Calculated properties

| Crystal | Space group | Case | Functional | Result |
|---|---|---|---|---|
| Ba2 O6 Ti1 Zr1 | I4mm | constrained to the Pb<sub>2</sub>ZrTiO<sub>6</sub> lattice | DFT-LDA | lowest optical phonon frequency at Γ (imaginary shown as negative) 91.78 cm⁻¹; ⟨ε<sub>∞</sub>⟩ 5.674; orientationally averaged refractive index in the long-wavelength limit 2.382; birefringence n<sub>∥</sub> − n<sub>⊥</sub> relative to the optic axis -0.021 |
| CdHgSSe | P3m1 | - | PET-OMat-S+D3(BJ) (machine-learned potential) | lowest optical phonon frequency at Γ (imaginary shown as negative) 28.25 cm⁻¹ |
| 1T-HfSe2 | P-3m1 | - | PBE+D3(BJ) | lowest optical phonon frequency at Γ (imaginary shown as negative) 97.28 cm⁻¹ |
| Mg4ZrN4 | P-43m | - | PET-MAD-S 1.6 (machine-learned potential) | lowest optical phonon frequency at Γ (imaginary shown as negative) 222.1 cm⁻¹ |